Calculated properties

r2SCAN+rVV10 gives an S vacancy with added O near the interface of amorphous HfO2 on monolayer WS2 (1.5 Å into the monolayer WS2 from interface 1) (remark: one site in one model; not checked against measurements) an oxygen binding energy (positive when bound, relative to the free atom) for a charge-conserving reaction at q = 0 of 7.44 eV, a binding energy (positive if bound) relative to a free O atom, Fermi level at the VBM of monolayer WS2 of 7.44 eV, an Eb relative to an isolated O atom (positive if bound), EF at midgap of monolayer WS2 of 7.44 eV and a passivation energy relative to a free O atom (positive for binding), EF at the conduction-band edge of monolayer WS2 of 7.06 eV. HISS predicts that a C dangling bond (backed by three C, a C on a Si site of the top layer) with added O near the interface of SiO2 on the polar faces of 4H-SiC (model 4) (1.1 Å into the 4H-SiC from interface 1, the Si face, (0001), of 4H-SiC against SiO2) (remark: one site in one model; the site was built around H, so may be tight; a lower structure may be missing; the defect moves or rebonds away from this site; not checked against measurements) has an oxygen binding energy (positive when bound, relative to the free atom) for a charge-conserving reaction at q = 0 of 4.37 eV and an O binding energy Eb (free-atom reference, positive if bound, EF at 4H-SiC midgap) of 4.37 eV. r2SCAN gives a Ga dangling bond (backed by three N) with added O near the interface of Al2O3 on Al0.25Ga0.75N(0001) (0.8 Å into the Al0.25Ga0.75N from interface 1, the Ga face, (0001), of Al0.25Ga0.75N against Al2O3) (remark: one site in one model; the site was built around H, so may be tight; a lower structure may be missing; the passivant also bonds to other atoms; not checked against measurements) an oxygen binding energy (positive when bound, relative to the free atom) for a charge-conserving reaction at q = +1 of 2.22 eV, an oxygen binding energy (positive when bound, relative to the free atom) for a charge-conserving reaction at q = 0 of 4.44 eV, an oxygen binding energy (positive when bound, relative to the free atom) for a charge-conserving reaction at q = -1 of 6.73 eV, an E_bind(O) (relative to the isolated atom, εF at the VBM of Al0.25Ga0.75N, positive if exothermic) of 2.22 eV, an Eb vs. free O atom (EF = Ev + Eg/2 in Al0.25Ga0.75N, > 0 if bound) of 4.50 eV and an energy released on binding a free O atom with the Fermi level at the bottom of the Al0.25Ga0.75N conduction band of 6.73 eV. HSE06 predicts that a regular Si-Si bond with added O near the interface of Si4O5N2 on Si(001) (0.1 Å into the amorphous Si4O5N2 from interface 2) (remark: one site in one model; a lower state of another sort isn't counted; the defect moves or rebonds away from this site; not checked against measurements) has an oxygen binding energy (positive when bound, relative to the free atom) for a charge-conserving reaction at q = 0 of 6.08 eV, an O binding energy with respect to the isolated atom, Fermi energy at the valence-band edge of Si (positive if binding is favourable) of 6.08 eV, a binding energy Eb with respect to a free O atom (EF at Si mid-gap, Eb > 0 if bound) of 6.08 eV and an energy gained on binding a free oxygen atom when the Fermi level lies at the conduction band minimum of silicon of 6.08 eV. HISS gives a V_N–O complex near the Si3N4/polar GaN interface (3.9 Å into the GaN from interface 1, the Ga face, (0001), of GaN against Si3N4) (remark: one site in one model; not checked against measurements) an oxygen binding energy (positive when bound, relative to the free atom) for a charge-conserving reaction at q = +1 of 8.09 eV, an E_bind(O) (relative to the isolated atom, εF at the VBM of GaN, positive if exothermic) of 6.35 eV, an Eb vs. free O atom (EF = Ev + Eg/2 in GaN, > 0 if bound) of 8.09 eV and an energy released on binding a free O atom with the Fermi level at the bottom of the GaN conduction band of 6.95 eV. HSE06 gives O-decorated Si dangling bond with three Si back-bonds near the nitrided SiO2/Si(001) interface (1.4 Å into the Si from interface 1) (remark: one site in one model; the site was built around H, so may be tight; a lower structure may be missing; the passivant also bonds to other atoms; the defect moves or rebonds away from this site; not checked against measurements) an oxygen binding energy (positive when bound, relative to the free atom) for a charge-conserving reaction at q = +1 of 6.11 eV, an oxygen binding energy (positive when bound, relative to the free atom) for a charge-conserving reaction at q = 0 of 5.71 eV, an O binding energy with respect to the isolated atom, Fermi energy at the valence-band edge of Si (positive if binding is favourable) of 6.04 eV and a binding energy Eb with respect to a free O atom (EF at Si mid-gap, Eb > 0 if bound) of 5.71 eV. r2SCAN gives an N vacancy with added O near the interface of HfO2 on GaN(0001) (1.5 Å into the GaN from interface 1, the Ga face, (0001), of GaN against HfO2) (remark: one site in one model; its depth differs with its charge; not checked against measurements) an oxygen binding energy (positive when bound, relative to the free atom) for a charge-conserving reaction at q = -1 of 7.37 eV.